Computed values

Q: What does HSE06 hybrid DFT give for N on O's site near the interface of amorphous Al2O3 on bixbyite In2O3(001) (0.1 Å into the bixbyite In2O3 from interface 1) (remark: one site in one model; a metastable level; includes a wider rearrangement of the stack; this method missed its lab check)?
A: The +2/+1 thermodynamic transition level with respect to the VBM of bixbyite In2O3 is 1.84 eV and the +1/0 thermodynamic transition level with respect to the VBM of bixbyite In2O3 is 1.26 eV.